{"formula": "PoGa2S4", "sg": "I4/m", "xc": "DFT-PBEsol", "incompressibility [GPa]": 21}
{"formula": "VAu", "sg": "P4/nmm", "xc": "DFT (LDA)", "remark": "doubtful", "incompressibility [GPa]": 206}
{"formula": "Ta4C3Si", "sg": "Pmm2", "xc": "SevenNet-l3i5 (machine-learned potential)", "remark": "doubtful: it relaxed to a cell whose proportions differ from the given one's by over 8%", "incompressibility [GPa]": 248}
{"formula": "CaAgRhH6", "sg": "F-43m", "xc": "DFT-PBEsol", "incompressibility [GPa]": 65}
{"formula": "Cd6ZnTe7", "sg": "R3m", "xc": "Stillinger-Weber (force field)", "incompressibility [GPa]": 44}
{"formula": "KYSeS", "sg": "C2/m", "xc": "DFT-PBEsol", "remark": "doubtful: it relaxed to a cell whose proportions differ from the given one's by over 8%", "incompressibility [GPa]": 41}
{"formula": "CsRbPb2Cl6", "sg": "Pmn21", "xc": "DFT-PBEsol", "incompressibility [GPa]": 17}
{"formula": "MgHg3S4", "sg": "P-43m", "xc": "DFT (LDA)", "incompressibility [GPa]": 65}
{"formula": "LaGa6Al", "sg": "P4/mmm", "xc": "PET-MAD-S 1.6 (machine-learned potential)", "incompressibility [GPa]": 73}
{"formula": "HfZr3Sb2", "sg": "P1", "xc": "DFT-PBEsol", "incompressibility [GPa]": 119}
{"formula": "Lu3GeSe2", "sg": "Immm", "xc": "DFT-PBEsol", "incompressibility [GPa]": 82}
{"formula": "BeHg3Te4", "sg": "P-4m2", "xc": "DFT-PBEsol", "incompressibility [GPa]": 46}
{"formula": "W2Co6Al3Cu", "sg": "I4mm", "xc": "PET-OMat-S (machine-learned potential)", "incompressibility [GPa]": 202}
{"formula": "CaCd2ZnTe4", "sg": "I-4", "xc": "PET-MAD-S 1.6 (machine-learned potential)", "incompressibility [GPa]": 38}
{"formula": "Mg2HgO3", "sg": "Cmcm", "xc": "DFT-PBEsol", "incompressibility [GPa]": 143}
{"formula": "SrAuAl3", "sg": "I4mm", "xc": "PET-OMAD-S (machine-learned potential)", "incompressibility [GPa]": 68}